Relaxed structures from a DFT study of these cases:
- a regular C-C bond with added H and OH near the interface of SiO2 on the polar faces of 4H-SiC (model 4)
- a regular C-C bond near the interface of SiO2 on the polar faces of 4H-SiC (model 4)

They can include metastable forms and reference structures, such as a clean host or a free molecule. Learned potentials proposed many of the starting structures, and made any amorphous part.

A periodic cell (C92H10O63Si118), relaxed in r2SCAN:
283
Lattice="11.0972 0 0 -0.4268 11.089 0 -0.2095 -0.4619 25.8273" pbc="T T T"
C 8.88 4.111 0.639
C 10.213 9.209 0.555
C 1.642 0.387 0.704
C 9.735 1.117 0.71
C 6.707 1.91 0.681
C 0.758 3.323 0.701
C 7.171 9.962 0.68
C 4.176 10.66 0.737
C 3.765 2.57 0.822
C 5.917 4.71 0.8
C 2.943 5.528 0.769
C -0.047 6.272 0.754
C 8.044 7.027 0.783
C 5.067 7.731 0.819
C 2.177 8.555 0.765
Si 8.917 10.454 1.249
Si 6.311 0.148 1.252
Si 0.348 1.603 1.334
Si 8.446 2.365 1.288
Si 2.475 3.812 1.344
Si 10.59 4.562 1.331
Si 1.676 6.782 1.297
Si 9.768 7.515 1.302
Si 0.802 9.743 1.308
Si 3.346 0.837 1.368
Si 7.624 5.298 1.361
Si 4.642 6.001 1.352
Si 6.768 8.234 1.371
Si 5.442 3.052 1.507
Si 3.839 8.966 1.508
C 6.348 0.127 3.191
C 0.364 1.596 3.225
C 8.47 2.346 3.203
C 2.491 3.81 3.246
C 10.603 4.554 3.227
C 1.663 6.787 3.213
C 9.766 7.521 3.21
C 0.797 9.724 3.211
C 8.912 10.459 3.174
C 3.355 0.845 3.259
C 5.477 3.059 3.342
C 7.624 5.292 3.252
C 4.656 6.016 3.256
C 6.776 8.255 3.257
C 3.811 8.984 3.343
Si 9.75 1.102 3.828
Si -0.052 6.288 3.837
Si 10.184 9.236 3.839
Si 7.202 9.984 3.837
Si 1.644 0.361 3.857
Si 6.78 1.832 3.876
Si 3.761 2.572 3.901
Si 0.784 3.322 3.858
Si 8.904 4.06 3.86
Si 5.926 4.797 3.901
Si 2.934 5.539 3.855
Si 8.063 7.022 3.861
Si 5.087 7.741 3.905
Si 2.077 8.496 3.875
Si 4.23 10.725 3.887
C 1.65 0.366 5.747
C 9.753 1.103 5.727
C 0.79 3.32 5.746
C 8.908 4.057 5.75
C 2.935 5.541 5.744
C -0.054 6.283 5.731
C 10.185 9.242 5.731
C 7.2 9.985 5.737
C 6.782 1.838 5.766
C 3.78 2.578 5.777
C 5.929 4.8 5.777
C 8.058 7.02 5.751
C 5.077 7.755 5.78
C 2.076 8.5 5.758
C 4.226 10.725 5.77
Si 8.057 0.609 6.389
Si 5.074 1.352 6.407
Si 2.073 2.096 6.386
Si 10.183 2.824 6.38
Si 7.209 3.564 6.398
Si 4.215 4.307 6.384
Si 1.224 5.048 6.364
Si 9.338 5.784 6.373
Si 6.352 6.526 6.399
Si 3.362 7.263 6.384
Si 0.366 8.009 6.372
Si 8.477 8.752 6.369
Si 5.501 9.489 6.4
Si 2.512 10.227 6.382
Si 10.609 10.967 6.365
C -0.057 -0.113 8.256
C 8.057 0.611 8.286
C 5.081 1.35 8.306
C 2.085 2.106 8.277
C 10.186 2.823 8.283
C 7.213 3.567 8.295
C 4.225 4.304 8.27
C 1.228 5.047 8.251
C 9.335 5.785 8.267
C 6.342 6.53 8.284
C 3.364 7.259 8.275
C 0.368 8.013 8.267
C 8.473 8.755 8.263
C 5.499 9.491 8.306
C 2.516 10.229 8.275
Si 1.656 0.38 8.869
Si 9.755 1.097 8.919
Si 6.792 1.844 8.932
Si 3.802 2.587 8.902
Si 0.793 3.334 8.894
Si 8.922 4.063 8.919
Si 5.928 4.801 8.902
Si 2.938 5.524 8.88
Si -0.05 6.276 8.873
Si 8.049 7.025 8.878
Si 5.064 7.764 8.918
Si 2.088 8.496 8.882
Si 10.178 9.257 8.873
Si 7.209 9.986 8.931
Si 4.215 10.716 8.939
C 1.656 0.389 10.733
C -0.04 6.278 10.747
C 8.046 7.033 10.745
C 10.181 9.264 10.747
C 9.749 1.091 10.818
C 6.804 1.849 10.826
C 3.821 2.585 10.796
C 0.787 3.338 10.785
C 8.93 4.072 10.823
C 5.931 4.804 10.783
C 2.943 5.502 10.759
C 5.057 7.768 10.817
C 2.092 8.488 10.759
C 7.206 9.994 10.837
C 4.208 10.719 10.864
Si 9.771 7.526 11.312
Si 0.808 9.742 11.316
Si 3.338 0.889 11.41
Si 0.359 1.602 11.382
Si 5.536 3.082 11.444
Si 2.507 3.767 11.391
Si 7.637 5.314 11.401
Si 4.635 6.025 11.399
Si 1.677 6.745 11.359
Si 6.78 8.265 11.427
Si 6.357 0.141 11.489
Si 8.513 2.348 11.49
Si 10.629 4.593 11.468
Si 3.762 8.984 11.485
Si 8.916 10.456 11.515
C 9.78 7.531 13.127
C 0.839 9.75 13.14
C 0.348 1.597 13.22
C 1.728 6.676 13.209
C 3.293 1.033 13.346
C 5.71 3.135 13.34
C 2.548 3.608 13.307
C 7.649 5.349 13.279
C 4.616 6.013 13.275
C 6.784 8.262 13.318
C 6.344 0.17 13.396
C 8.565 2.366 13.412
C 10.646 4.638 13.454
C 3.738 9.002 13.465
C 8.923 10.425 13.544
H 4.758 2.869 13.818
Si 8.142 7.064 13.814
Si 1.529 0.327 13.859
C 3.176 2.399 13.889
Si 5.952 4.871 13.899
Si 2.946 5.431 13.912
Si 0.016 6.491 13.928
Si 5.093 7.723 13.934
Si 1.908 8.423 13.93
Si 10.35 9.111 13.94
Si 6.896 1.879 14.043
Si 0.717 3.266 13.977
Si 8.895 4.14 14.017
Si 4.18 10.785 14.013
Si 9.838 1.11 14.067
Si 7.136 9.958 14.072
H 3.339 2.452 14.976
C 0.387 8.024 15.146
O 1.319 0.209 15.445
O 8.458 7.032 15.429
O 5.733 4.95 15.522
O 2.866 5.376 15.537
O 5.372 7.53 15.546
O 10.177 1.243 15.627
O 0.751 3.081 15.575
O 8.63 4.403 15.633
O 4.243 10.721 15.64
O 7.016 1.939 15.676
O 6.747 9.882 15.693
H 0.39 8.091 16.226
Si 0.729 1.541 16.331
Si 8.493 5.795 16.487
Si 5.652 6.247 16.516
Si 5.448 10.253 16.635
O 2.335 1.747 16.907
Si 2.933 5.529 17.148
Si 6.778 1.88 17.279
O 7.086 6.08 17.304
H 2.407 2.57 17.397
O 9.826 5.792 17.383
O 1.48 6.146 17.529
O 4.344 6.296 17.476
O 6.273 0.389 17.595
O 5.572 2.919 17.577
O 0.066 1.424 17.817
O 4.858 9.214 17.75
O 3.23 4.17 17.981
Si 0.009 6.244 18.241
O 8.025 2.063 18.31
O -0.321 7.79 18.604
Si 4.531 3.46 18.683
Si 0.138 0.889 19.301
Si 4.583 9.62 19.313
O 10.441 10.38 19.301
O 3.957 -0.255 19.471
O 3.828 2.307 19.513
O 0.078 5.248 19.538
O 5.438 4.356 19.699
Si -0.024 8.96 19.687
O 1.578 9.048 19.816
Si 8.484 1.989 19.884
O 1.589 1 20.034
O 5.992 9.933 19.982
O 10.085 1.772 20.061
Si 3.199 0.99 20.157
O 2.253 6.491 20.235
O 4.025 8.369 20.188
O 7.92 3.402 20.494
Si 2.531 8.04 20.645
O 7.857 0.774 20.774
Si 1.105 5.456 20.756
Si 6.428 3.904 20.913
O 8.28 9.305 20.979
O 10.581 8.426 21.139
Si 7.05 10.333 21.093
O 1.851 4.16 21.39
O 5.76 2.613 21.609
O 3.602 1.084 21.747
O 8.536 6.751 21.74
Si 9.143 8.25 21.826
O 6.493 5.146 21.941
O 0.412 6.149 22.046
O 2.156 8.206 22.229
Si 4.535 2.142 22.526
O 6.512 10.047 22.599
Si 7.471 6.105 22.783
Si 2.438 4.369 22.908
O 3.755 3.478 23.011
Si 1.396 7.013 23.04
O 2.627 5.947 23.317
O 6.626 7.369 23.426
O 9.171 8.543 23.436
Si 6.23 8.939 23.745
O 5.19 1.513 23.883
O 8.243 5.169 23.903
O 7.636 2.542 24.039
O 4.624 9.011 23.958
O 2.965 -0.351 24.137
O 1.009 1.435 24.103
O 10.1 3.213 24.089
O 1.421 3.953 24.068
O -0.028 10.058 24.072
O 0.329 7.461 24.177
Si 10.375 8.674 24.519
Si 8.642 3.715 24.574
Si 1.469 0.001 24.672
Si 0.461 2.841 24.681
Si 6.255 2.263 24.849
Si 3.457 9.621 24.875
O 7.023 9.492 25.052
O 5.73 3.826 25.211
O 2.443 8.327 25.204
H 9.531 0.665 25.437
H 2.77 5.079 25.505
H -0.26 5.794 25.487
H 7.799 6.568 25.52
H 3.621 2.119 25.555
H 4.796 7.276 25.553

A periodic cell (C92H10O63Si118, charge +2), relaxed in r2SCAN:
283
Lattice="11.0972 0 0 -0.4268 11.089 0 -0.2095 -0.4619 25.8273" pbc="T T T"
C 8.884 4.119 0.645
C 10.212 9.21 0.554
C 1.642 0.39 0.708
C 9.735 1.12 0.717
C 6.712 1.916 0.689
C 0.759 3.327 0.708
C 7.173 9.961 0.684
C 4.177 10.665 0.741
C 3.766 2.573 0.827
C 5.919 4.715 0.807
C 2.942 5.533 0.777
C -0.047 6.277 0.762
C 8.043 7.031 0.79
C 5.067 7.736 0.825
C 2.179 8.56 0.763
Si 6.312 0.151 1.247
Si 8.918 10.456 1.249
Si 0.349 1.606 1.335
Si 8.449 2.371 1.29
Si 2.475 3.816 1.346
Si 10.592 4.566 1.334
Si 1.676 6.788 1.297
Si 9.766 7.518 1.303
Si 0.801 9.745 1.304
Si 3.345 0.84 1.367
Si 7.626 5.303 1.364
Si 4.641 6.006 1.353
Si 6.767 8.237 1.377
Si 5.442 3.055 1.508
Si 3.838 8.971 1.507
C 6.345 0.129 3.196
C 0.36 1.599 3.233
C 8.468 2.35 3.211
C 10.6 4.558 3.235
C 1.658 6.791 3.22
C 9.761 7.524 3.218
C 0.792 9.725 3.216
C 8.908 10.461 3.182
C 3.351 0.847 3.265
C 5.473 3.061 3.349
C 2.487 3.814 3.254
C 7.621 5.295 3.262
C 4.651 6.019 3.264
C 6.771 8.256 3.267
C 3.805 8.987 3.348
Si 9.746 1.104 3.827
Si -0.057 6.292 3.837
Si 10.18 9.239 3.839
Si 7.197 9.986 3.836
Si 1.638 0.362 3.855
Si 6.776 1.834 3.871
Si 3.755 2.575 3.898
Si 0.779 3.325 3.857
Si 8.901 4.063 3.86
Si 5.921 4.801 3.898
Si 2.927 5.544 3.853
Si 8.058 7.026 3.862
Si 5.08 7.744 3.905
Si 2.072 8.499 3.875
Si 4.224 10.727 3.883
C 9.746 1.105 5.739
C -0.062 6.286 5.743
C 10.177 9.244 5.743
C 7.192 9.986 5.748
C 1.64 0.366 5.756
C 6.773 1.84 5.774
C 3.769 2.58 5.786
C 0.78 3.323 5.755
C 8.901 4.06 5.76
C 5.919 4.804 5.786
C 2.923 5.545 5.754
C 8.05 7.023 5.762
C 5.066 7.758 5.791
C 2.067 8.503 5.769
C 4.216 10.726 5.778
Si 8.05 0.61 6.384
Si 5.064 1.352 6.395
Si 2.057 2.095 6.379
Si 10.174 2.826 6.38
Si 7.201 3.568 6.388
Si 4.202 4.313 6.375
Si 1.213 5.05 6.366
Si 9.33 5.788 6.374
Si 6.343 6.532 6.393
Si 3.35 7.267 6.387
Si 0.357 8.011 6.376
Si 8.47 8.754 6.371
Si 5.491 9.491 6.398
Si 2.501 10.229 6.384
Si 10.6 10.968 6.368
C 11.027 -0.112 8.273
C 8.047 0.609 8.297
C 5.064 1.351 8.311
C 2.058 2.104 8.285
C 10.172 2.824 8.297
C 7.2 3.571 8.303
C 4.207 4.309 8.276
C 1.213 5.047 8.267
C 9.323 5.788 8.279
C 6.33 6.54 8.293
C 3.347 7.262 8.292
C 0.355 8.014 8.283
C 8.462 8.758 8.277
C 5.484 9.494 8.317
C 2.5 10.231 8.292
Si 1.639 0.377 8.88
Si 9.745 1.099 8.921
Si 6.782 1.84 8.895
Si 3.769 2.585 8.855
Si 0.774 3.337 8.901
Si 8.913 4.069 8.918
Si 5.915 4.815 8.863
Si 2.918 5.529 8.884
Si -0.063 6.278 8.881
Si 8.04 7.029 8.881
Si 5.045 7.769 8.92
Si 2.07 8.499 8.894
Si 10.168 9.257 8.881
Si 7.194 9.982 8.931
Si 4.198 10.714 8.938
C 1.64 0.394 10.763
C 9.727 1.092 10.835
C 6.785 1.849 10.848
C 3.783 2.583 10.79
C 0.769 3.334 10.813
C 8.915 4.074 10.835
C 5.914 4.821 10.797
C 2.923 5.503 10.781
C -0.056 6.277 10.768
C 8.031 7.034 10.757
C 5.039 7.769 10.83
C 2.07 8.493 10.787
C 10.169 9.266 10.768
C 7.185 9.994 10.846
C 4.19 10.721 10.879
Si 5.502 3.092 11.138
Si 9.757 7.527 11.325
Si 3.324 0.877 11.425
Si 0.337 1.598 11.402
Si 2.479 3.778 11.407
Si 7.638 5.32 11.412
Si 4.603 6.041 11.414
Si 1.655 6.751 11.379
Si 6.762 8.262 11.436
Si 0.79 9.748 11.35
Si 6.334 0.124 11.503
Si 8.504 2.361 11.493
Si 10.613 4.596 11.483
Si 3.742 8.984 11.497
Si 8.895 10.447 11.51
H 4.925 2.774 12.958
C 9.769 7.528 13.143
C 1.709 6.676 13.239
C 0.822 9.767 13.196
C 0.316 1.587 13.265
C 2.514 3.604 13.341
C 7.636 5.352 13.286
C 4.601 6.016 13.291
C 6.767 8.252 13.33
C 6.335 0.157 13.407
C 3.281 1.028 13.373
C 8.551 2.367 13.411
C 10.621 4.637 13.498
C 3.72 9.004 13.48
C 8.898 10.407 13.541
C 5.675 3.115 13.688
Si 8.131 7.064 13.83
Si 1.539 0.344 13.89
Si 5.954 4.927 13.94
Si 2.934 5.443 13.925
Si 9.774 1.08 14.008
C 3.11 2.384 13.952
Si 0.688 3.271 13.986
Si 8.864 4.147 14.041
Si -0.003 6.494 13.961
Si 5.074 7.736 13.956
Si 1.896 8.423 13.963
Si 10.329 9.1 13.958
Si 4.18 10.771 14.044
Si 6.933 1.817 14.092
Si 7.121 9.935 14.085
H 5.077 2.99 14.592
O 3.35 2.403 15.25
C 0.368 8.025 15.177
O 8.444 7.021 15.44
O 1.402 0.401 15.525
O 9.999 1.165 15.644
O 0.753 3.006 15.617
O 5.754 5.031 15.558
O 2.87 5.288 15.55
O 5.33 7.572 15.573
O 7.128 1.842 15.704
H 3.109 3.261 15.657
O 8.581 4.396 15.654
O 6.754 9.866 15.704
O 4.245 10.685 15.668
Si 0.391 1.505 16.217
H 0.362 8.08 16.259
Si 8.469 5.798 16.52
Si 5.64 6.311 16.57
Si 5.457 10.208 16.666
Si 2.931 5.505 17.176
Si 6.81 1.823 17.293
O 7.078 6.135 17.349
O 9.82 5.759 17.381
O 5.6 2.871 17.523
O 1.466 6.096 17.52
O 4.31 6.317 17.499
O 6.271 0.351 17.616
O 0.534 1.459 17.787
O 4.894 9.167 17.784
O 3.272 4.089 17.875
O 8.076 2.01 18.279
Si -0.001 6.218 18.252
Si 4.552 3.403 18.641
O -0.321 7.774 18.57
O 10.521 10.384 19.169
Si 0.259 0.872 19.276
Si 4.605 9.59 19.349
O 3.831 2.238 19.437
O 3.954 -0.301 19.462
O 0.071 5.231 19.546
Si 0.006 8.95 19.642
O 5.461 4.297 19.651
O 1.608 9 19.77
O 10.161 1.781 19.889
Si 8.543 1.972 19.855
O 5.988 9.988 20.016
O 1.636 0.952 20.111
Si 3.253 0.953 20.188
O 2.261 6.458 20.224
O 4.053 8.335 20.212
O 7.968 3.388 20.434
Si 2.545 8.007 20.641
O 7.973 0.76 20.771
Si 1.1 5.442 20.768
Si 6.474 3.887 20.874
O 8.283 9.279 20.945
O -0.503 8.463 21.098
Si 7.088 10.338 21.108
O 1.833 4.142 21.401
O 5.827 2.588 21.577
O 8.572 6.743 21.72
O 3.68 1.077 21.75
Si 9.165 8.246 21.805
O 6.537 5.141 21.882
O 0.405 6.161 22.038
O 2.153 8.196 22.215
Si 4.6 2.158 22.517
O 6.561 10.066 22.614
Si 7.488 6.108 22.754
O 3.82 3.511 22.939
Si 2.469 4.358 22.901
Si 1.397 7.008 23.041
O 2.625 5.939 23.306
O 6.634 7.375 23.381
O 9.191 8.544 23.411
Si 6.247 8.94 23.74
O 5.222 1.533 23.883
O 8.236 5.18 23.896
O 7.664 2.55 24.049
O 4.64 9.032 23.952
O 2.971 -0.336 24.142
O 0.967 1.419 24.106
O 10.131 3.279 24.09
O 1.506 3.899 24.087
O -0.008 10.04 24.07
O 0.335 7.448 24.183
Si 10.38 8.666 24.515
Si 8.658 3.738 24.575
Si 1.468 -0.001 24.674
Si 0.475 2.843 24.685
Si 6.281 2.276 24.859
Si 3.465 9.629 24.871
O 7.042 9.46 25.059
O 5.742 3.834 25.218
O 2.451 8.332 25.202
H 9.532 0.669 25.443
H 2.769 5.082 25.513
H -0.261 5.798 25.494
H 7.794 6.571 25.526
H 3.624 2.123 25.56
H 4.799 7.281 25.559

A periodic cell (C92H10O63Si118), relaxed in r2SCAN:
283
Lattice="11.0972 0 0 -0.4268 11.089 0 -0.2095 -0.4619 25.8273" pbc="T T T"
C 8.885 4.118 0.644
C 10.214 9.212 0.555
C 1.645 0.391 0.709
C 9.739 1.121 0.717
C 6.712 1.916 0.686
C 0.762 3.327 0.711
C 7.175 9.963 0.681
C 4.179 10.664 0.739
C 3.768 2.573 0.828
C 5.921 4.714 0.809
C 2.946 5.532 0.777
C -0.042 6.277 0.76
C 8.047 7.03 0.788
C 5.07 7.735 0.822
C 2.182 8.559 0.764
Si 6.314 0.151 1.255
Si 0.352 1.606 1.344
Si 8.451 2.37 1.296
Si 10.595 4.567 1.341
Si 1.681 6.786 1.305
Si 9.771 7.518 1.308
Si 0.805 9.745 1.311
Si 8.92 10.457 1.255
Si 3.349 0.84 1.375
Si 2.479 3.816 1.355
Si 7.628 5.302 1.37
Si 4.644 6.005 1.361
Si 6.77 8.237 1.377
Si 5.445 3.055 1.515
Si 3.842 8.97 1.512
C 6.35 0.128 3.194
C 0.368 1.598 3.234
C 8.473 2.348 3.21
C 10.607 4.556 3.235
C 1.666 6.79 3.221
C 9.769 7.523 3.215
C 0.799 9.725 3.216
C 8.914 10.46 3.18
C 3.357 0.847 3.266
C 5.478 3.06 3.348
C 2.493 3.812 3.256
C 7.627 5.293 3.26
C 4.657 6.018 3.264
C 6.777 8.255 3.261
C 3.811 8.987 3.346
Si 9.754 1.103 3.837
Si -0.049 6.29 3.847
Si 10.187 9.238 3.847
Si 7.203 9.984 3.842
Si 1.647 0.363 3.869
Si 6.781 1.832 3.883
Si 3.762 2.573 3.912
Si 0.787 3.323 3.871
Si 8.908 4.061 3.869
Si 5.926 4.799 3.909
Si 2.935 5.541 3.867
Si 8.065 7.024 3.867
Si 5.086 7.744 3.913
Si 2.079 8.498 3.885
Si 4.231 10.727 3.896
C 9.758 1.103 5.735
C -0.052 6.282 5.741
C 10.188 9.243 5.739
C 7.2 9.982 5.74
C 1.653 0.366 5.76
C 6.782 1.836 5.771
C 3.779 2.578 5.787
C 0.793 3.318 5.759
C 8.912 4.055 5.756
C 5.927 4.801 5.783
C 2.933 5.54 5.756
C 8.061 7.021 5.753
C 5.073 7.757 5.786
C 2.077 8.501 5.769
C 4.224 10.726 5.779
Si 8.062 0.605 6.389
Si 5.07 1.353 6.419
Si 2.074 2.095 6.407
Si 10.188 2.823 6.394
Si 7.211 3.564 6.399
Si 4.212 4.305 6.398
Si 1.224 5.045 6.382
Si 9.339 5.784 6.379
Si 6.352 6.531 6.398
Si 3.36 7.261 6.4
Si 0.368 8.008 6.384
Si 8.48 8.752 6.374
Si 5.499 9.49 6.408
Si 2.511 10.228 6.4
Si 10.614 10.967 6.38
C -0.049 -0.115 8.274
C 8.065 0.602 8.278
C 5.074 1.349 8.319
C 2.084 2.103 8.302
C 10.191 2.821 8.3
C 7.213 3.566 8.29
C 4.22 4.3 8.283
C 1.225 5.04 8.271
C 9.334 5.784 8.271
C 6.342 6.54 8.274
C 3.357 7.253 8.294
C 0.368 8.008 8.278
C 8.476 8.755 8.266
C 5.492 9.493 8.314
C 2.512 10.227 8.295
Si 1.661 0.381 8.91
Si 9.759 1.092 8.927
Si 6.798 1.833 8.909
Si 3.796 2.585 8.94
Si 0.798 3.329 8.935
Si 8.92 4.061 8.922
Si 5.929 4.813 8.881
Si 2.932 5.513 8.909
Si -0.053 6.272 8.886
Si 8.048 7.026 8.878
Si 5.059 7.764 8.924
Si 2.083 8.494 8.904
Si 10.182 9.254 8.884
Si 7.206 9.981 8.929
Si 4.207 10.718 8.96
C 5.936 4.83 10.742
C 8.044 7.035 10.743
C 1.666 0.395 10.784
C 9.751 1.081 10.827
C 6.819 1.826 10.781
C 3.833 2.588 10.848
C 0.796 3.328 10.839
C 8.924 4.069 10.823
C 2.931 5.484 10.793
C -0.048 6.272 10.758
C 5.048 7.764 10.821
C 2.082 8.486 10.784
C 10.183 9.26 10.757
C 7.198 9.983 10.832
C 4.196 10.718 10.886
Si 9.765 7.521 11.319
Si 0.353 1.592 11.426
Si 5.597 3.102 11.358
Si 7.632 5.318 11.394
Si 4.624 6.02 11.401
Si 1.667 6.739 11.378
Si 6.769 8.255 11.426
Si 0.804 9.746 11.356
Si 6.348 0.132 11.478
Si 3.349 0.896 11.51
Si 8.506 2.341 11.468
Si 2.515 3.752 11.507
Si 10.621 4.588 11.487
Si 3.755 8.978 11.502
Si 8.905 10.439 11.502
C 9.757 7.52 13.132
C 5.789 3.16 13.19
C 1.699 6.672 13.224
C 0.806 9.744 13.188
C 0.303 1.575 13.282
H 4.774 2.851 13.276
C 7.626 5.353 13.273
C 4.592 6.002 13.274
C 6.762 8.246 13.319
C 6.326 0.156 13.386
C 8.537 2.357 13.39
C 3.251 0.96 13.476
C 2.465 3.617 13.482
C 10.599 4.636 13.463
C 3.726 8.977 13.487
C 8.888 10.391 13.512
Si 8.122 7.053 13.818
Si 1.534 0.324 13.905
Si 5.928 4.857 13.863
Si 2.917 5.424 13.937
Si -0.012 6.478 13.934
Si 5.074 7.697 13.94
Si 1.883 8.408 13.949
Si 10.324 9.089 13.942
Si 9.741 1.065 13.994
Si 6.855 1.877 13.982
Si 0.673 3.279 14
Si 8.861 4.139 13.999
Si 4.156 10.768 14.01
Si 7.107 9.941 14.051
C 3.24 2.405 14.242
H 4.237 2.708 14.463
C 0.35 8.004 15.164
O 8.44 7.006 15.435
O 1.19 0.281 15.524
O 5.699 4.9 15.495
O 9.854 1.089 15.649
O 6.915 1.958 15.623
O 2.771 2.276 15.587
O 0.423 3.021 15.614
O 8.596 4.368 15.623
O 2.837 5.467 15.563
O 5.36 7.491 15.554
O 6.731 9.865 15.68
O 4.228 10.731 15.659
H 3.373 1.652 16.015
Si 0.258 1.482 16.175
H 0.346 8.057 16.246
Si 8.468 5.757 16.478
Si 5.624 6.19 16.504
Si 5.447 10.236 16.63
Si 6.722 1.885 17.226
Si 2.905 5.519 17.171
O 7.059 6.019 17.294
O 9.8 5.743 17.382
O 4.343 6.247 17.501
O 6.271 0.384 17.579
O 5.487 2.878 17.553
O 1.454 6.148 17.563
O 0.472 1.438 17.755
O 4.858 9.209 17.759
O 3.163 4.145 17.986
O 7.999 2.087 18.22
Si -0.028 6.219 18.242
O -0.388 7.765 18.596
Si 4.463 3.446 18.668
Si 0.208 0.877 19.238
O 10.469 10.383 19.177
Si 4.566 9.611 19.317
O 3.918 -0.276 19.465
O 3.776 2.267 19.485
O 0.042 5.237 19.551
Si -0.038 8.952 19.636
O 5.405 4.313 19.682
O 10.099 1.786 19.842
Si 8.483 1.989 19.786
O 1.567 9.001 19.754
O 5.948 9.978 20.009
O 1.579 0.956 20.098
Si 3.197 0.968 20.194
O 2.246 6.461 20.239
O 4.014 8.352 20.18
O 7.922 3.389 20.421
Si 2.514 8.017 20.622
O 7.923 0.765 20.707
Si 1.078 5.446 20.759
Si 6.434 3.89 20.873
O 8.254 9.284 20.944
O 10.575 8.488 21.113
Si 7.056 10.347 21.082
O 1.807 4.147 21.405
O 5.794 2.593 21.592
O 8.562 6.754 21.727
O 3.63 1.082 21.764
Si 9.145 8.262 21.809
O 6.525 5.141 21.892
O 0.388 6.169 22.035
O 2.135 8.213 22.201
Si 4.564 2.158 22.523
O 6.545 10.08 22.602
Si 7.48 6.108 22.756
Si 2.442 4.371 22.901
O 3.785 3.511 22.955
Si 1.382 7.022 23.027
O 2.61 5.953 23.297
O 6.629 7.383 23.381
O 9.176 8.563 23.416
Si 6.243 8.953 23.734
O 5.201 1.538 23.887
O 8.236 5.177 23.892
O 4.635 9.036 23.947
O 7.651 2.55 24.046
O 2.966 -0.343 24.141
O 0.992 1.433 24.108
O 10.12 3.255 24.092
O 1.471 3.93 24.089
O -0.023 10.061 24.074
O 0.326 7.467 24.172
Si 10.372 8.681 24.517
Si 8.651 3.732 24.578
Si 1.47 0.005 24.68
Si 0.471 2.847 24.693
Si 6.27 2.275 24.86
Si 3.463 9.627 24.875
O 7.035 9.475 25.052
O 5.74 3.836 25.217
O 2.45 8.331 25.201
H 9.537 0.67 25.444
H 2.773 5.079 25.514
H -0.254 5.797 25.493
H 7.801 6.569 25.524
H 3.623 2.124 25.562
H 4.799 7.278 25.557
